DFT results

Compound; Space group; Case; Functional; IP [eV]
BaMgBiH; P4/nmm; (100) surface, 7.1 Å film; r2SCAN; 3.52
CsLiPbSe2; C2/m; (010) surface, 9.0 Å film; r2SCAN+rVV10; 3.71